Simulation summary

AgTl₂CrCl₆ in C2/m, monoclinic, (010)-oriented surface, 13.8 Å film by DFT-PBEsol -> mean nearest-neighbor separation 2.515 Å, height difference between the highest and lowest nuclei in the film 13.55 Å, closest atom–atom distance 2.273 Å
dittmarite-type KH₂NiPO₅, (100)-oriented surface, 5.5 Å film by HISS -> electron affinity χ 1.87 eV
UAg₂Tl₂Se₄ in C2/m, monoclinic, (010)-oriented surface, 8.3 Å film by DFT (LDA) -> IP 4.38 eV
CoAg in P3̄m1, trigonal, Au dopant on an Ag site (Au(Ag)) (site 3 of 3), 4.17% Au by AM05 -> DOS within ~0.4 eV of EF 0.853 states/eV per atom, spin polarization P close to the Fermi level -59.02 %, net magnetic moment of the simulation cell (spin only) 37.94 Bohr magnetons, maximum local spin moment 1.662 Bohr magnetons
LaCu₂GeSi in I4mm, tetragonal, neutral missing Si atom (v(Si)), 25-atom cell by DFT-PBEsol -> DOS within ~0.4 eV of EF 0.353 states/eV per atom
ordered LaIn₀.₂₅Ga₀.₇₅ in R3̄m, rhombohedral, (112̄0)-oriented surface, 10.6 Å film by DFT-r2SCAN (remark: doubtful: the cells may differ in a second way, such as a distortion that only some of them made, so their differences needn't come from the stated change) -> height difference between the highest and lowest nuclei in the film 8.717 Å
Nb₅Ge in Cmmm, orthorhombic by vdW-DF3-opt1 -> DOS within ~0.4 eV of EF 0.883 states/eV per atom
Si₂CSn in Fmm2, orthorhombic, (100)-oriented surface, 12.8 Å film by DFT (LDA) -> calculated band gap 0.77 eV
VGe₂ in P6₂22, hexagonal, (112̄0)-oriented surface, 8.7 Å film by DFT-HSE06 -> calculated band gap 0.00 eV
Mg₃YPd₄ in P4/mmm, tetragonal, Lu dopant on an Y site (Lu(Y)), 1 in 4 by DFT-r2SCAN -> DOS within ~0.4 eV of EF 0.377 states/eV per atom
InGa₅AlAs₇ in R3m, rhombohedral, neutral missing Ga atom (v(Ga)) (site 2 of 5), 42-atom cell by DFT-PBEsol (remark: doubtful) -> net magnetic moment of the simulation cell (spin only) 0.918 Bohr magnetons
Sr₂Pd₄P₃ in I4̄m2, tetragonal, (100)-oriented surface, 6.3 Å film by HISS -> calculated band gap 0.00 eV
L12 VIr₃ by AM05 -> DOS within ~0.4 eV of EF 0.683 states/eV per atom
HfPdSi in Pnma, Ni substituting for Pd, 25% Ni by DFT-HSE06 -> calculated occupied-unoccupied gap 0.000 eV
Ba₅Sr₃Ca₂Zn₂ in Imm2, orthorhombic by PET-OMat-S (machine-learned potential) -> mean atomic volume 47.9 Å³/atom
CdSnAsSb in Cc, monoclinic by DFT-r2SCAN -> mean atomic volume 31.5 Å³/atom
Ta₂Ni₃ in P4/nmm, tetragonal by DFT-PBEsol (remark: without LO-TO splitting) -> top zone-centre optical mode 251 cm^-1
Sc2Ag2Ti2Se7S in Cm by PET-OMAD-S (machine-learned potential) -> formation energy per atom -1.11 eV per atom
PdZrWSe₆, neutral missing Se atom (v(Se)) (site 2 of 6) in a sheet, 27-atom cell, from the pure elements by DFT-PBEsol -> E_form 1.93 eV
HfTeSe₄, Cl dopant on a Se site (Cl(Se)) (next to 2 Hf and 1 Te) in a sheet, 1 in 24 by DFT-PBEsol -> calculated widest gap in the density of states around EF 1.038 eV, calculated occupied-unoccupied gap 0.000 eV
MgCdZn2Te4 in P3m1, (11-20) surface, 4.4 Å film by DFT-HSE06 -> specific surface energy 0.20 J m-2
Pd₅In in R32, rhombohedral, neutral missing Pd atom (v(Pd)) (next to 3 In and 9 Pd), 24-atom cell by DFT-r2SCAN -> DOS within ~0.4 eV of EF 0.842 states/eV per atom
Na₂CdSiSe₂S₂ in C2, monoclinic by DFT-HSE06 -> calculated band gap 3.08 eV
CsMg₂Cd₂As₃ in P4mm, tetragonal, neutral missing Cs atom (v(Cs)), 32-atom cell by DFT-HSE06 -> calculated widest gap in the density of states around EF 1.648 eV, calculated occupied-unoccupied gap 0.000 eV